## Cu2VSe4 in #111
r²SCAN+rVV10 results
mean Bader charge on copper atoms: 0.40 e
mean Bader charge on vanadium atoms: 1.38 e
mean Bader charge on selenium atoms: -0.55 e

## BaIrSi in P4/nmm
r²SCAN+rVV10 results
mean Bader charge on barium atoms: 0.99 e
mean Bader charge on iridium atoms: -1.53 e
mean Bader charge on silicon atoms: 0.54 e